Calculated properties

We ran r2SCAN on RhGe3P3 (Cm) and found that its energy of formation is -0.34 eV/atom.
When SrSi3N4 (P31c) is calculated with r2SCAN, the energy of formation is -1.14 eV/atom.
We ran r2SCAN on LuHfBO5 (C2/c, #15) and found that its energy of formation is -3.33 eV/atom.
When MnCl2 (manganese dichloride) (P-1, #2) is calculated with PBE, the energy of formation is -1.09 eV/atom. Experimentally, MnCl2 (R-3m) has a formation enthalpy of -1.6291 eV/atom (291 K).
When CrFe (P4/mmm, #123) is calculated with PBE, the energy of formation is 0.12 eV/atom.
When MoI3 (molybdenum triiodide) (Pmmn, #59) is calculated with r2SCAN+D4, the energy of formation is -0.39 eV/atom. Measurements on MoI3 (phase not stated) find a formation enthalpy of -113 kJ/mol.
When NdCuSb2 (P4/nmm) is calculated with r2SCAN+rVV10, the energy of formation is -0.79 eV/atom.
When CaCoN (P4_2/mmc, #131) is calculated with PBEsol, the energy of formation is -0.68 eV/atom.
We ran B3LYP on La2NiMnO6 (lanthanum nickel manganite) (P2_1/c, #14) and found that its energy of formation is -2.81 eV/atom.
We ran r2SCAN on B2CS (I-42d) and found that its energy of formation is -0.23 eV/atom.
We ran r2SCAN on CsLaAl4Si4 (P-3m1, #164) and found that its energy of formation is -0.27 eV/atom.
When BaMnN2 (I-42d) is calculated with r2SCAN, the energy of formation is -0.67 eV/atom.
When LiAlC (P4/nmm, #129) is calculated with r2SCAN+rVV10, the energy of formation is -0.18 eV/atom.
We ran HSE06 on α-pearl ash (P6_3/mmc, #194) and found that its energy of formation is -1.81 eV/atom. Experimentally, K2CO3 (P21/c) has a formation enthalpy of -1151 kJ/mol, or -1.9882 eV/atom (298 K).
We ran PBE on CaSO4 (I41/a) and found that its energy of formation is -2.11 eV/atom. Experimentally, CaSO4 (alpha soluble) has a formation enthalpy of -1425.2 kJ/mol.
When NbNi2B2 (C2/m, #12) is calculated with PBE, the energy of formation is -0.43 eV/atom.
When Ba2BeP2 (Ibam, #72) is calculated with PBE, the energy of formation is -0.91 eV/atom.
We ran r2SCAN+rVV10 on Cs2RbCl3 (Cmmm, #65) and found that its energy of formation is -2.31 eV/atom.
When K2PdTe2 (Cmc2_1, #36) is calculated with r2SCAN, the energy of formation is -0.93 eV/atom.
When In9Pb2Bi9 (R3m, #160) is calculated with r2SCAN, the energy of formation is -0.05 eV/atom.
When LiVSi2O6 (C2/c) is calculated with PBE, the energy of formation is -2.54 eV/atom.
When SrAuSn (P6_3/mmc, #194) is calculated with r2SCAN, the energy of formation is -0.76 eV/atom.
We ran r2SCAN on LiBF4 (lithium fluoroborate) (I4_1/amd, #141) and found that its energy of formation is -3.14 eV/atom. When LiBF4 (P3121) is measured, the formation enthalpy is -1838.4 kJ/mol (298 K).
We ran r2SCAN+rVV10 on Ba(OH)2 (barium hydroxide) (P2_1, #4) and found that its energy of formation is -1.97 eV/atom. In the lab, Ba(OH)2 (phase not stated) shows a formation enthalpy of -946.4 kJ/mol (298 K).